First-principles data

| Crystal | Symmetry | Case | Functional | Remark | Result |
|---|---|---|---|---|---|
| cubic tin monotelluride | - | Tl atom occupying a Sn lattice site, 1 in 16 | DFT-PBEsol | - | calculated gap between filled and empty levels 0.000 eV |
| Cs2AgTlF6 | No. 225 | Ga atom occupying a Tl lattice site, 1 in 4 | DFT-HSE06 | - | calculated gap between filled and empty levels 2.306 eV |
| ordered PbS0.75Se0.25 | No. 10 | neutral Se monovacancy, 32-atom cell | rev-vdW-DF2 | - | calculated gap between filled and empty levels 0.000 eV |
| In3Ga2AlN6 | No. 146 | Cd atom occupying a Ga lattice site (site 1 of 2), 1 in 4 | DD-r2SCANH | - | calculated gap between filled and empty levels 0.000 eV |
| HfTi5N4O6 | Cm | Si substituting for N (site 1 of 4), 1 in 12 | DFT-HSE06 | - | calculated gap between filled and empty levels 1.323 eV; net spin moment of the cell 1 μB; largest spin moment on one atom 0.261 μB |
| barium sulphate (BaSO4) | No. 62 | neutral S monovacancy, 48-atom cell | evGW0@r2SCAN | - | calculated gap between filled and empty levels 5.117 eV |
| Ta2S | - | vanadium atom occupying a Ta lattice site (13-fold site) in a sheet, 12.5% V | HSE12s | doubtful: the moment doesn't fit the electron count, so bands are partly filled on this k-mesh | calculated gap between filled and empty levels 0.000 eV; net spin moment of the cell 2.447 μB; largest spin moment on one atom 2.187 μB |
| Fr2NbSeBr5 | No. 107 | neutral Br on the Nb site, 36-atom cell | DD-PBE0 | - | calculated gap between filled and empty levels 2.100 eV |
| K2CdSn | Cmcm | neutral Cd vacancy, 32-atom cell | DFT-r2SCAN | - | calculated gap between filled and empty levels 0.000 eV |
| ordered Sn0.75Ge0.25S0.75Se1.25 | No. 156 | In atom occupying a Sn lattice site (site 2 of 3), 1 in 12 | vdW-DF3-opt1 | doubtful: it relaxed to a cell whose proportions differ from the given one's by over 8% | calculated gap between filled and empty levels 0.000 eV |
| Ga6NP3As2 | No. 6 | neutral Ga on the As site (site 1 of 2), 24-atom cell | r2SCAN+D3(BJ) | - | calculated gap between filled and empty levels 0.000 eV |
| strontium tetraborate (SrB4O7) | No. 31 | H atom occupying an O lattice site (site 3 of 4), 1 in 28 | DD-r2SCANH | - | calculated gap between filled and empty levels 4.689 eV; net spin moment of the cell 1 μB; largest spin moment on one atom 0.191 μB |
| In5GaP4As2 | No. 115 | - | optB88-vdW | - | calculated gap between filled and empty levels 0.133 eV |
| In2Ga5Sb7 | No. 119 | Cd atom occupying a Ga lattice site (site 1 of 3), 1 in 10 | DFT-r2SCAN | - | calculated gap between filled and empty levels 0.000 eV |
| ordered In0.25Ga0.75P0.5Sb0.5 | No. 115 | neutral P on the In site, 32-atom cell | DFT-HSE06 | - | calculated gap between filled and empty levels 0.000 eV |
| In2Ga6AsSe7 | No. 1 | middle pair | PBEsol+D3(BJ) | - | calculated gap between filled and empty levels 0.000 eV |
| Pb4SnSe4Te | Cm | neutral Pb-on-Se antisite (site 2 of 4), 30-atom cell | DFT-HSE06 | - | calculated gap between filled and empty levels 0.000 eV |
| 1T-titanium(IV) sulfide | No. 164 | As atom occupying a Ti lattice site, 1 in 9 | GFN1-xTB (tight binding) | doubtful: it relaxed to a cell whose proportions differ from the given one's by over 8% | calculated gap between filled and empty levels 0.000 eV |
| RbAgO2 | No. 47 | F atom occupying an O lattice site, 1 in 16 | DFT-r2SCAN | - | calculated gap between filled and empty levels 0.293 eV |
| wurtzite indium(III) arsenide | - | Al atom occupying an In lattice site, 1 in 18 | SOGGA | - | calculated gap between filled and empty levels 0.000 eV |
| GaAl6P2As5 | Imm2 | Si substituting for As (site 4 of 5), 1 in 10 | DFT-HSE06 | - | calculated gap between filled and empty levels 0.000 eV |
| In6GaAs2Sb5 | No. 8 | neutral As monovacancy (next to 3 Ga and 1 In), 42-atom cell | DFT-HSE06 | - | calculated gap between filled and empty levels 0.000 eV |
| Sb2AsS2 | No. 12 | Be atom occupying an As lattice site, 1 in 6 | HSE06+D3(BJ) | doubtful: a missing or small moment may come from starting with too little spin, or none | calculated gap between filled and empty levels 0.000 eV |
| 413 MAX phase Ti4AlN3 | - | C atom occupying a N lattice site (site 1 of 2), 4.17% C | DFT-HSE06 | - | calculated gap between filled and empty levels 0.000 eV |
| CsYCdBr6 | No. 149 | neutral Br self-interstitial, 27-atom cell | DSH | - | calculated gap between filled and empty levels 3.877 eV; net spin moment of the cell 1 μB; largest spin moment on one atom 0.407 μB |
| SrAuBi | No. 186 | neutral Au monovacancy, 24-atom cell | DFT-HSE06 | - | calculated gap between filled and empty levels 0.000 eV |
| silver tetracyanoborate (AgBC4N4) | No. 215 | Mo atom occupying an Ag lattice site, 1 in 4 | M06-2X | doubtful: the run may have ended in a false, metastable or unconverged electronic or spin state | calculated gap between filled and empty levels 0.000 eV |
| ordered Mg0.2Hg0.2Zn0.6Te | No. 8 | neutral Zn monovacancy (site 2 of 3), 30-atom cell | AM05 | - | calculated gap between filled and empty levels 0.000 eV |
| Ag2HgGeSTe3 | No. 8 | As atom occupying a S lattice site, 1 in 4 | DFT (LDA) | - | calculated gap between filled and empty levels 0.000 eV |
| BaRh2Si9 | P-1 | neutral Rh vacancy (site 1 of 2), 48-atom cell | DFT-PBEsol | - | calculated gap between filled and empty levels 0.000 eV |
| Ge5Si | No. 155 | neutral Li at an interstitial site, 48-atom cell | DFT (LDA) | - | calculated gap between filled and empty levels 0.000 eV |
| YClBr2 | No. 12 | Te atom occupying a Br lattice site, 1 in 16 | GW (G0W0@r2SCAN) | - | calculated gap between filled and empty levels 2.966 eV |